Task: estimate the DFT (PBEsol) result for cluster of 2 Ta atoms on Rh(111) (most stable isomer lying flat on the surface).
Answer: min. d(Ta–Ta), intracluster 3.15 Å, nearest-neighbor distance to a surface Rh atom 2.30 Å, Q$_{Bader}$ of the cluster 1.86 e, net spin magnetisation of the cluster by Hirshfeld partitioning 0.0 μ_B and cluster–support adhesion energy, E$_{adh}$ (gas-phase cluster fixed in the adsorbed geometry as reference, positive for binding) 14.49 eV